Simulation summary

Calculations on Cu₃O₂Se (space group P-6m2, hexagonal) (at p = 7.5 GPa) with PET-MAD-S 1.6 (machine-learned potential) yield a mean atomic volume of 13 Å3/atom.
Calculations on GeSi₂O₆ (space group C2, monoclinic) ([100], [010] shear strain component = +1.5%) with PET-MAD-S 1.6 (machine-learned potential) yield an E(ε) − E(0) of 0.298 meV per atom and a shearing stress of 0.461 GPa.
Calculations on L12 Ni3Ge (space group Pm-3m) with DFT (LDA) yield an average band velocity magnitude at EF of 1.681 10⁵ m/s.
Calculations on In₂GaAlO₆ (space group Cm, monoclinic) with MACE-MPA-0 (machine-learned potential) yield a lowest zone-center optical phonon frequency (negative if imaginary) of 63.30 1/cm.